Simulation summary

formula & space group & system & functional & result \\
\hline
(001)-oriented monoclinic AlNbO$_{4}$ surface & - & 18.5 Å thick layer & PET-OMat-S (machine-learned potential) & surface energy 0.68 J/m² \\
(10-10)-oriented Ra$_{2}$SrPo$_{3}$ surface & P-3m1 & 8.7 Å thick layer & HISS & electron affinity 2.98 eV \\